First-principles data

| Formula | System | Theory | Remark | Transition-state energy (relative to the separated reactants) [eV] | Shift of the transition-state energy by the inhibitor (inhibited less uninhibited surface, each at its best site) [eV] |
|---|---|---|---|---|---|
| clean TiN (100) facet | reaction Ru(EtCp)(NC4H4) → C11H12NRu* + H* (by C-H scission, on the surface's metal atoms; Ru(EtCp)(NC4H4) = (ethylcyclopentadienyl)(pyrrolyl)ruthenium) at a full inhibitor layer of bis(dimethylamino)dimethylsilane (bound by SiMe2(NMe2)2 → SiC4H12N* + C2H6N*; 1.1 per nm²), supercell area of 1.78 nm² | optB88-vdW//r²SCAN+rVV10 | not checked against measurements; an unconfirmed saddle | 0.98 | 1.56 |